{"formula": "Sc3SbP", "sg": "Pmmn", "xc": "DFT-r2SCAN", "net moment [μB per atom]": 0.00}
{"formula": "TcPt3", "sg": "I4/mmm", "xc": "DFT-r2SCAN", "net moment [μB per atom]": 0.00}
{"formula": "Ra2YbAmO6", "sg": "Fm-3m", "xc": "DFT-r2SCAN", "net moment [μB per atom]": 0.10}
{"formula": "monoclinic Na₅PuS₅", "sg": "C2/m", "xc": "DFT-r2SCAN", "net moment [μB per atom]": 0.00}
{"formula": "tetragonal Co₈Ga", "sg": "I4/mmm", "xc": "DFT-r2SCAN", "net moment [μB per atom]": 1.55}
{"formula": "orthorhombic LaScZn₃", "sg": "Cmcm", "xc": "DFT-r2SCAN", "net moment [μB per atom]": 0.10}
{"formula": "Cr3Ti(PO4)6", "sg": "P1", "xc": "r2SCAN+U", "net moment [μB per atom]": 0.12}
{"formula": "tetragonal Zr₅Mn₄Pd", "sg": "P4/mmm", "xc": "DFT-r2SCAN", "net moment [μB per atom]": 0.00}